PbIn2O5 [Cmcm]; Boltzmann equation in the hybrid HSE06; share of the lattice thermal conductivity that is tunnelling between modes at 300 K by the Boltzmann equation in HSE06: 6.29 %; ratio of the best direction's lattice thermal conductivity to the worst's at 300 K by the Boltzmann equation in HSE06: 1.33; lattice thermal conductivity in its worst direction at 300 K by the Boltzmann equation in HSE06: 4.81 W/(m K); mean width of the phonons, as a share of their frequency, at 300 K by the Boltzmann equation in HSE06: 3.32 %; mean lattice thermal conductivity in HSE06 at 300 K: 5.82 W/(m K)
orthorhombic silver aluminum oxide; Boltzmann equation in the hybrid HSE06; share of the lattice thermal conductivity that is tunnelling between modes at 300 K by the Boltzmann equation in HSE06: 22.47 %; ratio of the best direction's lattice thermal conductivity to the worst's at 300 K by the Boltzmann equation in HSE06: 1.19; lattice thermal conductivity in HSE06 at 300 K in the worst direction: 1.97 W/(m K); mean width of the phonons, as a share of their frequency, at 300 K by the Boltzmann equation in HSE06: 4.78 %; mean lattice thermal conductivity at 300 K by the Boltzmann equation in HSE06: 2.20 W/(m K)